Calculated properties

r2SCAN+rVV10 shifted to the HSE06 gap run on Rb2FeSe2 [Ibam] finished: refractive index along the a axis at 589 nm = 2.01, index of refraction along b at a wavelength of 589 nm = 2.01, index of refraction along c at a wavelength of 589 nm = 2.61
DFT (r2SCAN) run on Sc2MgIr4Ga [P4/mmm] finished: Sc-3d N(EF) per eV per Sc atom = 0.32, Ir-5d N(EF) per eV per Ir atom = 0.21, Ga-4s N(EF) per eV per Ga atom = 0.025, Ga-4p N(EF) per eV per Ga atom = 0.32
r2SCAN+rVV10 run on Ni2VSe4 [P-42m] finished: second-order elastic constant C11 = 83.6 GPa, second-order elastic constant C12 = 15.9 GPa, second-order elastic constant C13 = 11.8 GPa, second-order elastic constant C33 = 28.6 GPa, second-order elastic constant C44 = 6.5 GPa, second-order elastic constant C66 = 16.4 GPa
DFT (r2SCAN) run on Pt5Al2Ge [Pbam] finished: average Bader charge of Pt = -1.02 e, average Bader charge of Al = 2.15 e, average Bader charge of Ge = 0.80 e
DFT (r2SCAN) run on Li3AgZr2S6 [C2/m] finished: energy above the convex hull = 40 meV/atom, E_coh per atom = 4.56 eV per atom, mass density = 3.76 g/cc
DFT (r2SCAN) run on NiAuSe2 [P21/m] finished: closest Ni–Se contact distance = 2.42 Å, closest Au–Se contact distance = 2.43 Å
r2SCAN+rVV10 run on Bi2MgTe4 [R-3m] finished: Bi 6s PDOS per atom integrated over occupied states = 2.0, bismuth 6s band centre (filled states only, valence band top at zero) = -10.84 eV, Bi 6p PDOS per atom integrated over occupied states = 2.6, Te 5s PDOS per atom integrated over occupied states = 1.9, tellurium 5s band centre (filled states only, valence band top at zero) = -10.73 eV, Te 5p PDOS per atom integrated over occupied states = 4.6
DFT (r2SCAN) run on NiGeAs [Pmn21] finished: CIELAB lightness = 79, color coordinate a* = 0.00, CIELAB yellow-blue coordinate b* = -2, chroma (C*ab) = 2
DFT (r2SCAN) run on Sc4CoRu2In [R-3m] finished: formation energy per atom = -0.49 eV per atom
DFT (r2SCAN) run on Ca6Ga2N [Fm-3m] finished: Vzz at the Ca nucleus = -3.23 ×10²¹ V/m², EFG asymmetry parameter η at the Ca site = 0.00, abs(CQ) for Ca = 3.19 MHz, position of the highest-frequency peak in the calcium NQR spectrum = 0.683 MHz, Vzz at the Ga nucleus = 0.00 ×10²¹ V/m², Vzz at the N nucleus = 0.00 ×10²¹ V/m²
r2SCAN+U run on FrTlNiF6 [Imma] finished: electron effective mass mn* (density of states) = 0.76 m_e, conduction band effective density of states Nc at 300 K = 1.7e+19 per cm³, energy separation to the next conduction band of the same spin = 1.52 eV, mh* = 5.6 m_e, valence-band density-of-states effective mass = 13 m_e, effective density of states in the valence band at 300 K = 1.2e+21 per cm³
DFT (r2SCAN) run on ScIr4Al3 [P4/mmm] finished: G = 109 GPa, elastic modulus (E) = 283 GPa, Poisson's ratio = 0.29, mass density = 13.1 g/cc, K = 229 GPa, universal anisotropy = 0.41